Calculated properties

Q: What does r2SCAN give for ZnGa2GeP4 in I-42m?
A: The B0 is 86 GPa.

Task: estimate the r2SCAN result for a (0001)-oriented surface of MgHfS2 in P63/mmc, No. 194 (remark: may be polar).
Answer: surface energy γ 1.2 J m⁻²

Task: estimate the r²SCAN+U+rVV10 result for Cu4URuV6O24 in P21/c, No. 14.
Answer: net magnetization 0.2 μ_B/atom

Q: What does PBEsol give for BaPdZn in P63/mmc, No. 194?
A: The formation energy is -0.5 eV per atom.

Q: What does r2SCAN give for a (001)-oriented surface of KMgBi in Pnma, No. 62?
A: The surface energy γ is 0.4 J m⁻².

Q: What does r²SCAN+rVV10 give for Na2Y5Bi4Se2 in R-3m, No. 166?
A: The formation energy is -1.3 eV per atom.

Q: What does r2SCAN give for a (212)-oriented surface of Ti2TcFe in P4/mmm, No. 123?
A: The electron work function is 3.8 eV.

Q: What does r2SCAN give for a (201)-oriented surface of PtBe in P213, No. 198?
A: The surface energy γ is 1.9 J m⁻².

Q: What does G0W0 with spin-orbit coupling give for BeAlPTe in R3m?
A: The computed band-gap energy is 2.5 eV.

Q: What does RPA on RPBE's orbitals, for r²SCAN's lowest face give for Pd4Al3Ge in R3, No. 146?
A: The surface energy γ (RPA) is 1.57 J m⁻².

Q: What does r²SCAN+rVV10 give for BaAu2O2 in I41/amd, No. 141?
A: The formation energy is -1.3 eV per atom.

Q: What does r2SCAN give for Y4PtS2 in Cmcm, No. 63?
A: The computed band-gap energy is 0.0 eV.

Q: What does r2SCAN give for Tl4Sr8GaNb10ReO40 in P4/m, No. 83?
A: The volume per atom is 15 Å3/atom.

Q: What does r2SCAN give for La3Cu3Bi4 in I-43d, No. 220?
A: The theoretical density is 9.36 g cm⁻³ and the cohesive energy is 4.02 eV per atom.

Q: What does r²SCAN+rVV10 give for KTi2OTe2 in P4/mmm, No. 123?
A: The B0 is 49 GPa.

Q: What does HSE06 give for SrLaSc2O5F in Cmc21, No. 36?
A: The computed minimum direct energy gap is 5.79 eV and the bandgap calculated with spin–orbit coupling (SOC) is 5.74 eV.

Q: What does the study of a defect (r²SCAN+rVV10, against HSE06's band edges) give for a H interstitial defect (H_{i}) in MgZn3Po4 in P-43m, No. 215?
A: The E_form (mid-gap Fermi level, growth conditions favoring the defect) is 1.61 eV.

Q: What does HSE06 give for Zn23Cr7HfGeN32 in Cm, No. 8?
A: The computed band-gap energy is 2.1 eV.

Task: estimate the HSE06 result for rock-salt MnTe in Fm-3m.
Answer: computed band-gap energy 0.9 eV
Measurements on MnTe (NiAs type, P63/mmc) find a band gap of 1.27 eV.

Q: What does r2SCAN give for BiPtTe in P3m1, No. 156?
A: The formation energy is -0.4 eV per atom.

Task: estimate the RPBE result for a (0001)-oriented surface of Mg2TiB4 in R-3m, No. 166 (slab: large).
Answer: DFT-RPBE adsorption energy E_ads of Cl -1.78 eV, OH adsorption energy (RPBE) -1.73 eV and relative adsorption energy Ead(Cl) − Ead(OH) at the RPBE level -0.05 eV

Q: What does r²SCAN+rVV10 give for a (10-1)-oriented surface of Sb2SeBr4 in P1, No. 1?
A: The surface energy γ is 0.1 J m⁻².

Task: estimate the r2SCAN result for Ni4CoTe8 in P-3m1, No. 164.
Answer: shear modulus G 31 GPa and E-modulus 80 GPa

Task: estimate the r2SCAN result for Ni12Si in Im-3.
Answer: volume per atom 11 Å3/atom

Task: estimate the r2SCAN result for CaSn3 in R-3m, No. 166.
Answer: net magnetization 0.0 μ_B/atom

Task: estimate the r2SCAN result for Ba2Nb2O5N in Pmma.
Answer: net magnetization 0.0 μ_B/atom

Q: What does r2SCAN give for the (21-30) surface of LiCu3Zr2O6 in P63/mcm (remark: may be polar)?
A: The surface energy γ is 1.0 J m⁻².

Q: What does r²SCAN+U+rVV10 give for CuMgO2 in Cmme, No. 67?
A: The net magnetization is 0.0 μ_B/atom.

Task: estimate the r2SCAN result for Ta2PtAl3 in P63/mmc, No. 194.
Answer: theoretical density 11.47 g cm⁻³, energy above the lowest-energy combination of other phases -63 meV/atom, cohesive energy 6.09 eV per atom and N(EF) 0.28 per eV per atom

Task: estimate the r²SCAN+U result for MnFeTi2O6 in P1, No. 1.
Answer: shear modulus G 69 GPa and E-modulus 183 GPa

Task: estimate the PBEsol result for Y2Ni2Cd in P4/mbm, No. 127.
Answer: net magnetization 0.0 μ_B/atom

Q: What does r2SCAN give for GaAlF6 in R-3?
A: The shear modulus G is 59 GPa and the E-modulus is 123 GPa.